Computed values

HSE06 predicts that a Nb_Ta center in ferroelectric TaLiO3 (remark: this charge state isn't settled) has a distance from the Nb atom to its nearest neighbour, O (charge +4) of 1.80 Å and a displacement of the Nb atom from the lattice site (charge +4) of 0.65 Å.
r2SCAN predicts that a Nb_Al center in YAG (Al5Y3O12) (Ia-3d, no. 230) (Wyckoff 16a site, 6-fold coordinated by O, mean neighbour distance 1.92 Å) has a distance from the Nb atom to its nearest neighbour, O (charge -2) of 2.14 Å and a displacement of the Nb atom from the lattice site (charge -2) of 0.27 Å.